Calculated properties

the reaction Ru(chd)(CO)3* → Ru(cyclo[CH2CHCHCHCHCH])(CO)3* + H* on Ru(0001) precovered with 5.0 O per nm² (1.59 nm² cell, chd: 1,3-cyclohexadiene) was studied in harmonic transition-state theory on r²SCAN+rVV10//rev-vdW-DF2 (remark: the same calculation in rev-vdW-DF2 missed its lab check on clean surfaces' barriers; the barrier may be too high, as the path starts above the reactants' lowest state; may be too fast, as any rise to the separated fragments isn't counted), where its log10 of the forward rate constant in s⁻¹ (200 °C) equals 1.8, its log10 of the forward rate constant in s⁻¹ (300 °C) equals 4.0, its log10 of the forward rate constant in s⁻¹ (400 °C) equals 5.5 and its log10 of the reaction probability per collision from the gas (300 °C, if the layer doesn't block it) equals 0.0.
the reaction Rh(CH2CHCHCH2)(Cp)* → Rh(CH2CHCHCH2)* + (Cp)* on Rh(211) was studied in harmonic transition-state theory on rev-vdW-DF2 (remark: this method missed its lab check on barriers; no saddle, and the path may rise further), where its log10 of the forward rate constant in s⁻¹ (200 °C) equals 11.5, its log10 of the forward rate constant in s⁻¹ (300 °C) equals 11.8, its log10 of the forward rate constant in s⁻¹ (400 °C) equals 11.9, its log10 of the backward rate constant in s⁻¹ (300 °C, per site at unit coverages) equals 1.7 and its log10 of the reaction probability per collision from the gas (300 °C) equals 0.0.